[r2SCAN] Y2InSi2 (P4/mbm), spin-orbit: if heavy: electrical resistivity due to phonon scattering at 300 K along the least resistive direction = 28.87 micro-ohm cm, ratio of the largest to the smallest principal resistivity = 1.11, phonon-limited resistivity at 77 K from the Ziman formula (r2SCAN, including any spin-orbit correction) = 4.57 micro-ohm cm, temperature coefficient of the phonon-limited resistivity at 300 K (r2SCAN, with any spin-orbit correction) = 0.372 % per K, electron transport relaxation time τ_tr at 300 K (Drude model, r2SCAN, incl. any SOC correction) = 11.8 fs, Drude plasma frequency from r2SCAN, SOC-corrected where applicable = 3.65 eV